{"formula": "Cu-In compound Cu2In", "sg": "Cmcm", "case": "(001) in-plane biaxial strain of +1.5%, no out-of-plane cell relaxation", "xc": "PBEsol", "computed band gap [eV]": 0.00}
{"formula": "sodium calcium lanthanum fluoride NaCaLaF6", "sg": "P3", "xc": "HISS", "computed band gap [eV]": 10.77}
{"formula": "MgTaAu2", "sg": "P4/mmm", "case": "on the lattice of MgTaIr2", "xc": "HSE06", "computed band gap [eV]": 0.00}
{"formula": "Zr2Zn3Ge", "sg": "Pmm2", "xc": "WC", "computed band gap [eV]": 0.00}
{"formula": "Al1 Ga5 N2 P4", "sg": "P3m1", "xc": "PBEsol", "computed band gap [eV]": 0.00}
{"formula": "W-Ag-Ga compound WAgGa", "sg": "P4/nmm", "xc": "r2SCAN+SOC", "computed band gap [eV]": 0.00}
{"formula": "BaMgAu2Zn2", "sg": "P-3m1", "xc": "HSE06", "computed band gap [eV]": 0.00}
{"formula": "Al2 S1 Te2", "sg": "Imm2", "case": "lattice parameters set to Ga2STe2 values", "xc": "HSE06", "computed band gap [eV]": 3.25}
{"formula": "inverse perovskite Ti3InC", "xc": "HSE06", "computed band gap [eV]": 0.00}
{"formula": "Re3 S5 Se1", "sg": "P3m1", "xc": "optPBE-vdW", "computed band gap [eV]": 0.00}
{"formula": "LaFeRhSi2", "sg": "F222", "xc": "GAM", "computed band gap [eV]": 0.00}
{"formula": "Sr-Ag-Zn compound Sr2AgZn", "sg": "Fm-3m", "xc": "PBEsol+SOC", "computed band gap [eV]": 0.00}
{"formula": "Cl4 Na1 Nb1 O1", "sg": "C2", "xc": "DD-r2SCANH+SOC", "computed band gap [eV]": 4.65}
{"formula": "As1 B5 N2 P2", "sg": "Imm2", "xc": "HSE06", "computed band gap [eV]": 1.67}
{"formula": "barium calcium lead telluride Ba2CaPbTe4", "sg": "P2/m", "xc": "optPBE-vdW", "computed band gap [eV]": 1.93}
{"formula": "strontium calcium oxide SrCa5O6", "sg": "C2/m", "xc": "PBEsol", "computed band gap [eV]": 3.46}
{"formula": "Pt-Cd compound PtCd5", "sg": "P-62m", "xc": "HSE06", "computed band gap [eV]": 0.00}
{"formula": "SnGeO2", "sg": "P21", "xc": "r²SCAN", "computed band gap [eV]": 2.24}
{"formula": "rock salt magnesium selenide", "case": "uniaxial strain ∥ [111]: -2.25%, transverse dimensions constant", "measured": "unstrained MgSe (zincblende, F-43m): band gap = 4.0 eV", "xc": "HSE06", "computed band gap [eV]": 2.54}
{"formula": "Ba3 Ca1 N2 O1", "sg": "P4/mmm", "xc": "OFR2", "computed band gap [eV]": 0.00}
{"formula": "gallium aluminum phosphide Ga7AlP8", "sg": "R3m", "xc": "LDA", "computed band gap [eV]": 1.47}
{"formula": "Ba4 Po3 Te1", "sg": "Pm-3m", "xc": "LDA (VWN)", "computed band gap [eV]": 1.41}
{"formula": "Zr-Li-Cu compound Zr3Li3Cu2", "sg": "P-62m", "xc": "HSE06", "computed band gap [eV]": 0.00}
{"formula": "O8 Sb1 V2 Y1", "sg": "P2", "xc": "r²SCAN", "computed band gap [eV]": 2.51}